Simulation summary

a mean-field microkinetic model on optB88-vdW//rev-vdW-DF2 (worse than guessing on published processes) gives thermal ALD of NiAl on Al-terminated NiAl(100) using Ni(CH2CHCH2)Cp, Al(CH3)2Cl and H2 dosed in that order (doses: 10 Pa for 2 s then 100 Pa for 10 s then 100 Pa for 10 s, with 5 s purges) (remark: this model missed its lab check; growth from the precursor alone may be false; the precursor already loosens a ligand as it lands; the model has no sink for the precursor's carbon, so any that stays limits growth; saturation is unsure, as dense layers rebuild the surface; growth, off the film's composition, with solid C favoured; the co-reactant alone keeps depositing its own metal) a net per-cycle Al growth at 400 °C of 10 atoms/nm² and a net per-cycle Ni growth at 400 °C of 2.8 atoms/nm².